Calculated properties

We ran r2SCAN on r2SCAN+rVV10 geometries on reacted AlMe2Cl (split into CH3AlBrCl (with Br from the slab, with no bond to the surface) and CH3 (on Si)) on Si(100)-(2×1), with one Br on each dimer atom (coverage 0.85 per nm²) (remark: other products may be lower) and found that its vacuum level with the adsorbate relative to that of the adsorbate-free surface is 0.42 eV. We ran r2SCAN on r2SCAN+rVV10 geometries on reacted H2S (split into SH (on Al) and H (on O)) on hydroxyl-covered α-Al2O3(1-102) bearing 4.1 bridging and 4.1 terminal OH per nm² (coverage 0.82 per nm²) (remark: other products may be lower) and found that its vacuum level with the adsorbate relative to that of the adsorbate-free surface is 0.30 eV.